Simulation summary

According to RPBE//r²SCAN+rVV10, the etch step (*NH)2(*O)SiF + HF(g) → (*NH)2SiF2 + *OH (HF breaking the Si-O back bond) on amorphous Si2N2O with 1.7 NH2, 3.4 OH and 3.4 NH per nm² (at the Si that starts bonded to F at 1.59, O at 1.64, N at 1.69 and N at 1.71 Å, whose 1.64 Å bond breaks, 1.18 nm² cell) (remark: r2SCAN+rVV10 missed its lab check on barriers; its edge-sharing tetrahedra may be unusually reactive; one patch of a glass that a learned potential made; one site of one small amorphous model; the surface is metastable, as it has a lower form) has an Ea (from the adsorbed state) of 1.51 eV, a ΔE‡ measured from the separated reactants of 1.37 eV and a reverse barrier of 1.77 eV.